{"compound": "Mo monomer on Al(111) with a quarter of the first-layer atoms replaced by Ru", "method": "transition-state theory on r2SCAN+rVV10", "remark": "not checked against measurements; the adatom is metastable, as it's lower once it enters or rearranges the surface; the adatom is partly embedded, or the surface buckles under it; functionals disagree on its spin; the added element's arrangement is assumed", "single-path hopping rate in the most favorable direction at 25 °C [s⁻¹]": 3.2e-20, "single-path hopping rate in the most favorable direction at 100 °C [s⁻¹]": 1e-13, "single-path hopping rate in the most favorable direction at 250 °C [s⁻¹]": 2.8e-06, "single-path hopping rate in the most favorable direction at 400 °C [s⁻¹]": 0.037}